DFT results

Within r²SCAN+rVV10, a ferroelectric o-phase (Pca21) ZrO$_{2}$ (001) layer between two grounded Mo (110) contacts (8 cation planes thick, bcc Mo strained to fit the film, abrupt single-domain model, polarization counted from cubic fluorite, with 1/2 F added for each outermost cation at its top interface, polarized toward the top interface, at the interface that the polarization points away from) (remark: not checked against measurements) is found to have an interface distance d from the film's terminal cations to the electrode's first atomic layer of 2.79 Å, a buckling of the first electrode layer of 0.27 Å, a Bader charge per unit area of the electrode half nearer the interface of 3.11 e/nm², an average atoms-in-molecules (AIM) charge q(O) of the film's outermost oxygen of -1.25 e and a Δz$_{max}$ of the film's O beyond its outermost cations of 1.50 Å.
Within r²SCAN+rVV10, a shorted capacitor of monoclinic (P21/c) ZrO2 (001) between O-ended IrO2(100) electrodes (8 cation planes thick, clamped to the polar phase's lattice, twofold axis a along the polar phase's long axis, rutile IrO2 strained to fit the film, single domain, at the narrower of its two interfaces) (remark: not checked against measurements; an electrode reconstructed; the film reconstructed here) is found to have an interface distance d from the film's terminal cations to the electrode's first atomic layer of 1.74 Å, a buckling of the first electrode layer of 0.79 Å, a Bader charge per unit area of the electrode half nearer the interface of -1.26 e/nm², an average atoms-in-molecules (AIM) charge q(O) of the film's outermost oxygen of -1.16 e and a Δz$_{max}$ of the film's O beyond its outermost cations of 1.49 Å.